Computed values

At the GGA-PBEsol level, TlCu2VO4 (P-42_1c) shows a calculated band gap of 1.9 eV.
According to r²SCAN, ZrMnBe (Cmcm) (nonmagnetic calculation) has a calculated band gap of 0.0 eV.
According to G0W0 with spin-orbit coupling, NaTl2GaF6 (Fm-3m) has a calculated band gap of 7.2 eV.
According to HSE, Pb2MgF6 (P-3m1) has a calculated band gap of 6.1 eV.
At the r²SCAN level, Sr2Pb3 (P4/mbm) shows a calculated band gap of 0.0 eV.
According to HSE, Sn3(PO4)Br3 (R3) has a calculated band gap of 3.9 eV.
According to PBE0, O3-NaScO2 has a calculated band gap of 6.6 eV.
At the r²SCAN+D4 level, AuI (P42/ncm) shows a calculated band gap of 1.8 eV.